First-principles data

Calculations on Mg migration by the vacancy mechanism in MgPd5P (space group P4/mmm) (path: the easiest) with r²SCAN on a learned potential's paths yield a diffusion energy barrier of 2.73 eV.